| Crystal | Symmetry | Theory | Mean plasma frequency [eV] |
|---|---|---|---|
| CaLa4N4 | #87 | r2SCAN, from the Fermi surface | 2.53 |
| Y2Ir2In | Immm | r2SCAN, from the Fermi surface | 3.75 |
| Y4GeS3 | R-3m | r2SCAN, from the Fermi surface | 3.55 |
| Y2Zn3 | #63 | r2SCAN, from the Fermi surface | 3.93 |
| Sc2Pd | Fd-3m | r2SCAN+rVV10, from the Fermi surface | 0.90 |
| NaNi4As3 | #123 | r2SCAN, from the Fermi surface | 4.66 |
| Zr2As3Se | #99 | r2SCAN, from the Fermi surface | 4.79 |
| LiZrSe2 | #164 | r2SCAN+rVV10, from the Fermi surface | 4.08 |
| Li3Mg4Ga | #166 | r2SCAN+rVV10, from the Fermi surface | 5.68 |
| Ba2BiO4 | #139 | r2SCAN, from the Fermi surface | 2.81 |
| Tc5Si3 | #140 | r2SCAN, from the Fermi surface | 2.92 |
| ScZrN | #187 | r2SCAN, from the Fermi surface | 2.17 |
| Sc4HfN5 | #166 | r2SCAN, from the Fermi surface | 4.18 |
| OsIr3 | #221 | r2SCAN, from the Fermi surface | 9.44 |
| TaTe3 | Cmcm | r2SCAN+rVV10, from the Fermi surface | 3.19 |
| LiTa2Se4 | #58 | r2SCAN+rVV10, from the Fermi surface | 2.54 |
| half-Heusler MgNiSb | - | r2SCAN, from the Fermi surface | 5.92 |
| TlPb3Se4 | #65 | r2SCAN+rVV10, from the Fermi surface | 2.98 |
| Sb3Te2 | #164 | r2SCAN, from the Fermi surface | 0.58 |
| Ti4Ir3 | #2 | r2SCAN, from the Fermi surface | 2.58 |
| ZrAl4C4 | #164 | r2SCAN, from the Fermi surface | 0.72 |
| Li3Ag2 | #123 | r2SCAN+rVV10, from the Fermi surface | 6.41 |
| CaSb3O7 | #62 | r2SCAN, from the Fermi surface | 1.44 |
| Ru5Ir | P-62m | r2SCAN+rVV10, from the Fermi surface | 7.63 |
| Y2CoIn8 | #123 | r2SCAN, from the Fermi surface | 3.99 |
| IrSb2 | #2 | r2SCAN+D4, from the Fermi surface | 2.04 |
| Mg2RhGe | #194 | r2SCAN+rVV10, from the Fermi surface | 5.16 |
| V2MoOs | #225 | r2SCAN, from the Fermi surface | 3.83 |
| BaIn | Cmcm | r2SCAN+rVV10, from the Fermi surface | 0.39 |
| Pt2AgGa | #123 | r2SCAN, from the Fermi surface | 3.30 |
| Li4CdIn3 | #115 | r2SCAN+rVV10, from the Fermi surface | 5.40 |
| Sc3MgN | #221 | r2SCAN, from the Fermi surface | 1.24 |